First-principles data

compound & space group & case & theory & remark & surface energy γ [J/m²] & expt. \\
\hline
(110)-oriented zinc-blende boron arsenide surface & - & 8.5 Å film & RPBE & - & 1.28 & - \\
(001)-oriented LN surface & C2/c, monoclinic & 14.7 Å film & r2SCAN+D3(BJ)-ATM & doubtful: it includes the strain energy of another functional's geometry & 2.46 & - \\
(11-20)-oriented InGaP2 surface & P3m1, trigonal & 4.0 Å film & PET-OMat-S (machine-learned potential) & - & 0.45 & - \\
GaAlN2 & Pmn21 & (100) surface, 7.9 Å film & DFT (PBEsol) & - & 2.15 & - \\
(001)-oriented potassium metal surface & Im-3m, cubic & 15.6 Å film & WC & doubtful: it includes the strain energy of another functional's geometry & 0.12 & K (bcc, Im-3m): mean surface energy = 0.149 J/m² \\
δ′-NbN & P63/mmc & (10-10) surface, 10.3 Å film & MACE-MPA-0 (machine-learned potential) & - & 1.73 & - \\
(010)-oriented Mg2CdZnO4 surface & Amm2, orthorhombic & 4.0 Å film & DFT (PBE) & - & 2.82 & - \\
(100)-oriented PtNi2 surface & Immm, orthorhombic & 6.7 Å film & DFT (PBE) & - & 2.03 & - \\